First-principles data

Within ωB97M-V//ωB97X-D3(BJ), gaseous Mo(NtBu)Me2 (name: (tert-butylimido)dimethylmolybdenum) (remark: a ground state's spin is unsure) is found to have a Mo 4d share of the extra electron's orbital in the relaxed anion of 67 %, a Mo 5s share of the extra electron's orbital in the relaxed anion of 29 % and a root-mean-square radius of the extra electron's orbital in the relaxed anion of 1.8 Å.
Within ωB97M-V//ωB97X-D3(BJ), gaseous MoCp(CO)3 (name: tricarbonyl(cyclopentadienyl)molybdenum) is found to have a Mo 4d share of the extra electron's orbital in the relaxed anion of 58 %, a C 2p share of the extra electron's orbital in the relaxed anion of 22 %, a O 2p share of the extra electron's orbital in the relaxed anion of 18 % and a root-mean-square radius of the extra electron's orbital in the relaxed anion of 1.9 Å.
Within ωB97M-V//ωB97X-D3(BJ), gaseous MoFCl (name: chlorofluoromolybdenum) is found to have a Mo 4d share of the extra electron's orbital in the relaxed anion of 80 %, a Cl 3p share of the extra electron's orbital in the relaxed anion of 10 %, a F 2p share of the extra electron's orbital in the relaxed anion of 8 % and a root-mean-square radius of the extra electron's orbital in the relaxed anion of 1.4 Å.
gaseous Mo(OH)3 (name: trihydroxomolybdenum) was studied in ωB97M-V//ωB97X-D3(BJ), where its Mo 4d share of the extra electron's orbital in the relaxed anion equals 45 %, its Mo 5s share of the extra electron's orbital in the relaxed anion equals 44 %, its share of the extra electron's orbital in the relaxed anion that lies outside the free atoms' occupied shells equals 6 % and its root-mean-square radius of the extra electron's orbital in the relaxed anion equals 2.3 Å.
Within ωB97M-V//ωB97X-D3(BJ), gaseous Mo(NtBu)2(OH) (name: bis(tert-butylimido)(hydroxo)molybdenum) is found to have a Mo 4d share of the extra electron's orbital in the relaxed anion of 66 %, a Mo 5s share of the extra electron's orbital in the relaxed anion of 29 % and a root-mean-square radius of the extra electron's orbital in the relaxed anion of 1.6 Å.
gaseous MoCl4(OiPr) (name: tetrachloro(isopropoxo)molybdenum) was studied in ωB97M-V//ωB97X-D3(BJ), where its Mo 4d share of the extra electron's orbital in the relaxed anion equals 66 %, its Cl 3p share of the extra electron's orbital in the relaxed anion equals 22 %, its O 2p share of the extra electron's orbital in the relaxed anion equals 6 %, its share of the extra electron's orbital in the relaxed anion that lies outside the free atoms' occupied shells equals 4 % and its root-mean-square radius of the extra electron's orbital in the relaxed anion equals 1.6 Å.
Within ωB97M-V//ωB97X-D3(BJ), gaseous MoCl3(NCMe) (name: (acetonitrile)trichloromolybdenum) is found to have a Mo 4d share of the extra electron's orbital in the relaxed anion of 68 %, a Cl 3p share of the extra electron's orbital in the relaxed anion of 26 % and a root-mean-square radius of the extra electron's orbital in the relaxed anion of 1.8 Å.
gaseous MoCl2Br3 (name: tribromodichloromolybdenum) was studied in ωB97M-V//ωB97X-D3(BJ), where its Mo 4d share of the extra electron's orbital in the relaxed anion equals 63 %, its Br 4p share of the extra electron's orbital in the relaxed anion equals 23 %, its Cl 3p share of the extra electron's orbital in the relaxed anion equals 12 % and its root-mean-square radius of the extra electron's orbital in the relaxed anion equals 1.8 Å.
gaseous MoF5(NHtBu) (name: (tert-butylamido)pentafluoromolybdenum) was studied in ωB97M-V//ωB97X-D3(BJ), where its Mo 4d share of the extra electron's orbital in the relaxed anion equals 68 %, its F 2p share of the extra electron's orbital in the relaxed anion equals 24 %, its share of the extra electron's orbital in the relaxed anion that lies outside the free atoms' occupied shells equals 6 % and its root-mean-square radius of the extra electron's orbital in the relaxed anion equals 1.4 Å.
gaseous MoCp(OMe)2 (name: (cyclopentadienyl)dimethoxomolybdenum) was studied in ωB97M-V//ωB97X-D3(BJ), where its Mo 4d share of the extra electron's orbital in the relaxed anion equals 70 %, its C 2p share of the extra electron's orbital in the relaxed anion equals 14 %, its Mo 5s share of the extra electron's orbital in the relaxed anion equals 11 % and its root-mean-square radius of the extra electron's orbital in the relaxed anion equals 1.7 Å.
Within ωB97M-V//ωB97X-D3(BJ), gaseous MoCl4(PMe3) (name: tetrachloro(trimethylphosphine)molybdenum) is found to have a Mo 4d share of the extra electron's orbital in the relaxed anion of 70 %, a Cl 3p share of the extra electron's orbital in the relaxed anion of 26 % and a root-mean-square radius of the extra electron's orbital in the relaxed anion of 1.7 Å.
Within ωB97M-V//ωB97X-D3(BJ), gaseous MoF5Cl (name: chloropentafluoromolybdenum) is found to have a Mo 4d share of the extra electron's orbital in the relaxed anion of 61 %, a F 2p share of the extra electron's orbital in the relaxed anion of 23 %, a Cl 3p share of the extra electron's orbital in the relaxed anion of 10 %, a share of the extra electron's orbital in the relaxed anion that lies outside the free atoms' occupied shells of 6 % and a root-mean-square radius of the extra electron's orbital in the relaxed anion of 1.4 Å.
gaseous MoCpCl(CO) (name: carbonylchloro(cyclopentadienyl)molybdenum) was studied in ωB97M-V//ωB97X-D3(BJ), where its Mo 4d share of the extra electron's orbital in the relaxed anion equals 62 %, its C 2p share of the extra electron's orbital in the relaxed anion equals 14 %, its O 2p share of the extra electron's orbital in the relaxed anion equals 12 %, its Cl 3p share of the extra electron's orbital in the relaxed anion equals 7 % and its root-mean-square radius of the extra electron's orbital in the relaxed anion equals 1.8 Å.
gaseous MoFCl4 (name: tetrachlorofluoromolybdenum) was studied in ωB97M-V//ωB97X-D3(BJ), where its Mo 4d share of the extra electron's orbital in the relaxed anion equals 65 %, its Cl 3p share of the extra electron's orbital in the relaxed anion equals 24 %, its F 2p share of the extra electron's orbital in the relaxed anion equals 7 %, its share of the extra electron's orbital in the relaxed anion that lies outside the free atoms' occupied shells equals 4 % and its root-mean-square radius of the extra electron's orbital in the relaxed anion equals 1.6 Å.
gaseous Mo(NtBu)2Cl (name: bis(tert-butylimido)chloromolybdenum) was studied in ωB97M-V//ωB97X-D3(BJ), where its Mo 4d share of the extra electron's orbital in the relaxed anion equals 69 %, its Mo 5s share of the extra electron's orbital in the relaxed anion equals 25 % and its root-mean-square radius of the extra electron's orbital in the relaxed anion equals 1.6 Å.
Within ωB97M-V//ωB97X-D3(BJ), gaseous Mo(NtBu)F2 (name: (tert-butylimido)difluoromolybdenum) is found to have a Mo 4d share of the extra electron's orbital in the relaxed anion of 63 %, a Mo 5s share of the extra electron's orbital in the relaxed anion of 33 % and a root-mean-square radius of the extra electron's orbital in the relaxed anion of 1.7 Å.
Within ωB97M-V//ωB97X-D3(BJ), gaseous MoSCl4 (name: tetrachlorosulfidomolybdenum) is found to have a Mo 4d share of the extra electron's orbital in the relaxed anion of 68 %, a Cl 3p share of the extra electron's orbital in the relaxed anion of 29 % and a root-mean-square radius of the extra electron's orbital in the relaxed anion of 1.6 Å.
gaseous Mo(NtBu)Cl2 (name: (tert-butylimido)dichloromolybdenum) was studied in ωB97M-V//ωB97X-D3(BJ) (remark: a ground state's spin is unsure), where its Mo 4d share of the extra electron's orbital in the relaxed anion equals 73 %, its Mo 5s share of the extra electron's orbital in the relaxed anion equals 24 % and its root-mean-square radius of the extra electron's orbital in the relaxed anion equals 1.6 Å.
gaseous Mo(NtBu)2(NMe2) (name: bis(tert-butylimido)(dimethylamido)molybdenum) was studied in ωB97M-V//ωB97X-D3(BJ), where its Mo 4d share of the extra electron's orbital in the relaxed anion equals 67 %, its Mo 5s share of the extra electron's orbital in the relaxed anion equals 28 % and its root-mean-square radius of the extra electron's orbital in the relaxed anion equals 1.6 Å.
Within ωB97M-V//ωB97X-D3(BJ), gaseous MoO(NH2)2 (name: diamidooxomolybdenum) is found to have a Mo 4d share of the extra electron's orbital in the relaxed anion of 63 %, a Mo 5s share of the extra electron's orbital in the relaxed anion of 31 % and a root-mean-square radius of the extra electron's orbital in the relaxed anion of 1.8 Å.
gaseous MoCl5(SH) (name: pentachloro(sulfanyl)molybdenum) was studied in ωB97M-V//ωB97X-D3(BJ), where its Mo 4d share of the extra electron's orbital in the relaxed anion equals 62 %, its Cl 3p share of the extra electron's orbital in the relaxed anion equals 34 % and its root-mean-square radius of the extra electron's orbital in the relaxed anion equals 1.7 Å.
gaseous MoS2 (name: molybdenum disulfide) was studied in ωB97M-V//ωB97X-D3(BJ), where its Mo 4d share of the extra electron's orbital in the relaxed anion equals 37 %, its Mo 5s share of the extra electron's orbital in the relaxed anion equals 32 %, its S 3p share of the extra electron's orbital in the relaxed anion equals 25 %, its share of the extra electron's orbital in the relaxed anion that lies outside the free atoms' occupied shells equals 7 % and its root-mean-square radius of the extra electron's orbital in the relaxed anion equals 1.9 Å.
Within ωB97M-V//ωB97X-D3(BJ), gaseous MoCp2 (name: bis(cyclopentadienyl)molybdenum) is found to have a Mo 4d share of the extra electron's orbital in the relaxed anion of 73 %, a C 2p share of the extra electron's orbital in the relaxed anion of 26 % and a root-mean-square radius of the extra electron's orbital in the relaxed anion of 1.7 Å.
gaseous MoClBr4 (name: tetrabromochloromolybdenum) was studied in ωB97M-V//ωB97X-D3(BJ), where its Mo 4d share of the extra electron's orbital in the relaxed anion equals 63 %, its Br 4p share of the extra electron's orbital in the relaxed anion equals 26 %, its Cl 3p share of the extra electron's orbital in the relaxed anion equals 8 % and its root-mean-square radius of the extra electron's orbital in the relaxed anion equals 1.8 Å.
Within ωB97M-V//ωB97X-D3(BJ), gaseous MoOBr4 (name: tetrabromooxomolybdenum) is found to have a Mo 4d share of the extra electron's orbital in the relaxed anion of 66 %, a Br 4p share of the extra electron's orbital in the relaxed anion of 32 % and a root-mean-square radius of the extra electron's orbital in the relaxed anion of 1.8 Å.
gaseous MoOCl(OH) (name: chloro(hydroxo)oxomolybdenum) was studied in ωB97M-V//ωB97X-D3(BJ), where its Mo 4d share of the extra electron's orbital in the relaxed anion equals 68 %, its Mo 5s share of the extra electron's orbital in the relaxed anion equals 26 % and its root-mean-square radius of the extra electron's orbital in the relaxed anion equals 1.6 Å.
Within ωB97M-V//ωB97X-D3(BJ), gaseous MoF4Cl2 (name: dichlorotetrafluoromolybdenum) is found to have a Mo 4d share of the extra electron's orbital in the relaxed anion of 60 %, a Cl 3p share of the extra electron's orbital in the relaxed anion of 19 %, a F 2p share of the extra electron's orbital in the relaxed anion of 16 %, a share of the extra electron's orbital in the relaxed anion that lies outside the free atoms' occupied shells of 5 % and a root-mean-square radius of the extra electron's orbital in the relaxed anion of 1.6 Å.
gaseous MoCl6 (name: molybdenum hexachloride) was studied in ωB97M-V//ωB97X-D3(BJ), where its Mo 4d share of the extra electron's orbital in the relaxed anion equals 59 %, its Cl 3p share of the extra electron's orbital in the relaxed anion equals 38 % and its root-mean-square radius of the extra electron's orbital in the relaxed anion equals 1.8 Å.
gaseous Mo(EtCp)(CO) (name: carbonyl(ethylcyclopentadienyl)molybdenum) was studied in ωB97M-V//ωB97X-D3(BJ) (remark: a ground state's spin is unsure), where its Mo 4d share of the extra electron's orbital in the relaxed anion equals 53 %, its C 2p share of the extra electron's orbital in the relaxed anion equals 31 %, its O 2p share of the extra electron's orbital in the relaxed anion equals 6 %, its share of the extra electron's orbital in the relaxed anion that lies outside the free atoms' occupied shells equals 10 % and its root-mean-square radius of the extra electron's orbital in the relaxed anion equals 2.0 Å.
gaseous Mo(NtBu)(NH2)2 (name: diamido(tert-butylimido)molybdenum) was studied in ωB97M-V//ωB97X-D3(BJ), where its Mo 4d share of the extra electron's orbital in the relaxed anion equals 63 %, its Mo 5s share of the extra electron's orbital in the relaxed anion equals 34 % and its root-mean-square radius of the extra electron's orbital in the relaxed anion equals 1.8 Å.
gaseous MoO2I (name: iododioxomolybdenum) was studied in ωB97M-V//ωB97X-D3(BJ), where its Mo 4d share of the extra electron's orbital in the relaxed anion equals 62 %, its O 2p share of the extra electron's orbital in the relaxed anion equals 20 %, its I 5p share of the extra electron's orbital in the relaxed anion equals 12 %, its share of the extra electron's orbital in the relaxed anion that lies outside the free atoms' occupied shells equals 6 % and its root-mean-square radius of the extra electron's orbital in the relaxed anion equals 1.7 Å.
Within ωB97M-V//ωB97X-D3(BJ), gaseous MoOF2 (name: difluorooxomolybdenum) is found to have a Mo 4d share of the extra electron's orbital in the relaxed anion of 65 %, a Mo 5s share of the extra electron's orbital in the relaxed anion of 30 % and a root-mean-square radius of the extra electron's orbital in the relaxed anion of 1.6 Å.